r2SCAN+rVV10 predicts that the (001) facet of In₃CuAs₂Se₂ (P4̄m2) (a half layer of Cu termination above Se) has a Δz of surface Cu (positive away from the slab center) of -1.16 Å.

r²SCAN gives the (0001) facet of Zr₃C₂N (P3̄m1) (a half layer of N termination above Zr) a Δz of surface N (positive away from the slab center) of -0.36 Å.

r²SCAN gives the (210) facet of rubidium tetrafluoroborate (Pnma) (F termination above F and RbBF₂) a Δz of surface F (positive away from the slab center) of -0.02 Å.

r²SCAN predicts that the (100) facet of lithium yttrium tungstate (P2/c) (a half layer of Li termination above O) has a Δz of surface Li (positive away from the slab center) of -0.55 Å.

r²SCAN gives the (0001) surface of Rb4Au7Sn2 (R-3m) (ending in Rb over Sn) a Δz of surface Rb (positive away from the slab center) of -0.03 Å.

r²SCAN gives the (10-10) surface of Sc2In (P63/mmc) (ending in ScIn over 2 Sc) a Δz of surface Sc (positive away from the slab center) of 0.01 Å and a Δz of surface In (positive away from the slab center) of -0.06 Å.

r2SCAN+U gives the (100) surface of Cs2KFeF6 (Fm-3m) (ending in half a plane of Cs over F) a Δz of surface Cs (positive away from the slab center) of -0.30 Å.

r²SCAN predicts that the (110) surface of Li2In (Cmcm) (ending in Li over Li and In) has a Δz of surface Li (positive away from the slab center) of -0.22 Å.

r²SCAN predicts that the (101̄) facet of In₂Y₄O (P2₁/m) (O termination above Y) has a Δz of surface O (positive away from the slab center) of -0.18 Å.

r²SCAN gives the (110) facet of β-magnesium molybdate (O termination above O and Mg) a Δz of surface O (positive away from the slab center) of -0.09 Å.

r²SCAN predicts that the (100) facet of tetragonal strontium magnesium molybdate (O termination above O) has a Δz of surface O (positive away from the slab center) of -0.17 Å.

r²SCAN gives the (010) facet of Zn₂CdS₃ (Cc) (CdZnS termination above S) a Δz of surface Cd (positive away from the slab center) of -0.39 Å, a Δz of surface Zn (positive away from the slab center) of -0.49 Å and a Δz of surface S (positive away from the slab center) of 0.10 Å.

r2SCAN+U gives the (210) facet of rock-salt nickel monoxide (NiO termination above NiO) a Δz of surface O (positive away from the slab center) of -0.05 Å and a Δz of surface Ni (positive away from the slab center) of -0.09 Å.

r²SCAN gives the (001) facet of strontium yttrium oxide (Pnma) (O termination above O and Sr) a Δz of surface O (positive away from the slab center) of -0.21 Å.

r²SCAN predicts that the (112̄2) facet of Sn₃Zr₅S (P6₃/mcm) (Sn termination above 2 Zr) has a Δz of surface Sn (positive away from the slab center) of -0.09 Å.

r²SCAN gives the (110) facet of Pd₅Y₃ (Cmcm) (Pd termination above Pd and 2 Y) a Δz of surface Pd (positive away from the slab center) of -0.27 Å.

r2SCAN+rVV10 gives the (001) facet of CuRb₂Br₃ (Pnma) (Rb termination above Br) a Δz of surface Rb (positive away from the slab center) of -0.35 Å.

r²SCAN gives the (101) facet of CeCo4B4-type Rh₄YB₄ (B termination above a half layer of Y and Rh) a Δz of surface B (positive away from the slab center) of -0.36 Å.

r²SCAN gives the (101) facet of Zn₅Sc₃ (I4/mmm) (a half layer of Zn termination above Zn and Sc) a Δz of surface Zn (positive away from the slab center) of -0.31 Å.

r²SCAN gives the (001) facet of chalcopyrite magnesium germanium phosphide (a half layer of P termination above MgGe) a Δz of surface P (positive away from the slab center) of 0.08 Å.

r²SCAN predicts that the (112̄0) facet of Ga₂Rh₃Ni (P3̄m1) (Ga2Rh3Ni termination above Ga2Rh3Ni) has a Δz of surface Rh (positive away from the slab center) of -0.09 Å, a Δz of surface Ga (positive away from the slab center) of 0.08 Å and a Δz of surface Ni (positive away from the slab center) of -0.01 Å.

r²SCAN predicts that the (001) facet of Al₂FeMn (I4/mmm) (a half layer of Al termination above MnFe) has a Δz of surface Al (positive away from the slab center) of -0.16 Å.

r²SCAN predicts that the (20-1) surface of Hg2Ge2AsP3 (C2) (ending in half a plane of P over Hg) has a Δz of surface P (positive away from the slab center) of -0.33 Å.

r²SCAN predicts that the (101) facet of IrBa₂O₄ (I4/mmm) (a half layer of O termination above Ba) has a Δz of surface O (positive away from the slab center) of -0.04 Å.

r2SCAN+U gives the (100) facet of perovskite sodium nickel fluoride (2 F termination above Na) a Δz of surface F (positive away from the slab center) of -0.18 Å.

r2SCAN+rVV10 predicts that the (100) surface of Ag3TaTe2Se2 (Cmm2) (ending in Te over half a plane of Ag and AgTaSe2) has a Δz of surface Te (positive away from the slab center) of -0.26 Å.

r²SCAN predicts that the (10-1) surface of VAs2 (C2/m) (ending in As over As and V) has a Δz of surface As (positive away from the slab center) of -0.10 Å.

r²SCAN gives the (100) facet of barium metatantalate (Pmma) (a half layer of BaO termination above O) a Δz of surface Ba (positive away from the slab center) of -0.50 Å and a Δz of surface O (positive away from the slab center) of 0.20 Å.

r²SCAN gives the (101̄0) facet of Hg₃Ho (P6₃/mmc) (2 Hg termination above HoHg) a Δz of surface Hg (positive away from the slab center) of -0.02 Å.

r²SCAN predicts that the (110) facet of AlRhLi₂ (F4̄3m) (AlRhLi2 termination above AlRhLi2) has a Δz of surface Rh (positive away from the slab center) of -0.24 Å and a Δz of surface Al (positive away from the slab center) of -0.15 Å.

r²SCAN gives the (110) facet of NbZr₄C₄ (I4/m) (a half layer of Nb termination above ZrC) a Δz of surface Nb (positive away from the slab center) of -0.28 Å.

r2SCAN+U+rVV10 predicts that the (101̄7) facet of BiI3-type iron(III) chloride (Cl termination above Fe) has a Δz of surface Cl (positive away from the slab center) of 0.04 Å.